When PtNi3O6 [R3] (+2% biaxial strain in the (0001) plane) is calculated with r²SCAN, the cell volume per atom is 9.9 Å3/atom.
When Ta4ZrVN6 [P-6] is calculated with r²SCAN, the cell volume per atom is 11.3 Å3/atom.
We ran r²SCAN on tetragonal Li2NaTaS4 [P-42m] ((001) biaxial strain, ε = +4.5%) (remark: without LO-TO splitting) and found that its ω_max(Γ) is 440 1/cm.
We ran LDA on K3VS2Se2 [Cmm2] (remark: doubtful: it includes the strain energy of another functional's geometry) and found that its E_form is -1.01 eV/atom.